DFT results

We ran SCAN on a two-dimensional (2D) nanosheet of BiSb3O2S4 (remark: doubtful: it includes the strain energy of another functional's geometry) and found that its mixing energy relative to isostructural Sb2OS2 and Bi2OS2 sheets is 27.88 meV per atom.